Calculated properties

Task: estimate the r2SCAN+rVV10 result for the band of the twist of SiH2 bonded to two Si (one mode per cell) at the reacting site before the step H* + H* → H2(g) (with one atom from each of two neighbouring top atoms that aren't dimerised (SiH-H and GeH-H); each site atom also has an outer H) on H-passivated Si(001)-2×1 (2.4 nm² surface cell) (remark: not checked against measurements; this method's intensities are noisy on Si and Ge, and weak ones by twofold or more).
Answer: IR intensity per cell with the field normal to the surface 0.4 km/mol

Q: What does PBEsol give for the band of the twist of SiH2 bonded to I and O (one mode per cell) at the reacting site after the step O-H* + SiH2I2 → O-SiH2I* + HI on a-SiO2 with 4.1 surface OH sites per nm² (1.5 nm² surface cell) (remark: not checked against measurements; one small patch, and a learned potential made the glass; the product may have lower forms)?
A: The IR intensity per cell with the field normal to the surface is 9.1 km/mol.

Task: estimate the r2SCAN+rVV10 result for the band of the rock of NH2 bonded to Si (the lower in wavenumber of 2 such; 2 modes per cell) at the reacting site after the step N-H* + SiMe3(NMe2) → N-SiMe2(NMe2)* + CH4 on (0001) face of beta-Si3N4 carrying 6.0 NH2 sites and 6.0 NH sites per nm² (1.5 nm² surface cell) (remark: not checked against measurements; the product may have lower forms; less sure, as it couples to atoms that were held).
Answer: IR intensity per cell with the field normal to the surface 3.6 km/mol